ScY2CdN [P4/mmm], lattice parameters set to MgY2ScN values by r2SCAN meta-GGA => resistivity times mean free path, ρλ (along c) 19.23 10⁻¹⁶ Ω m²
CdZn2STe2 [I-4m2], +1.5% uniaxial strain along [001] by DFT (PBEsol) => energy relative to the unstrained cell 0.699 meV/atom, uniaxial stress, positive in tension 0.572 GPa
Al3GaCu2 [P-4m2] by MACE-MPA-0 (machine-learned potential) (remark: without LO-TO splitting) => highest zone-center phonon 281 cm⁻¹
HgSb2S4 [C2/m] by DFT (PBEsol) => bulk modulus 29 GPa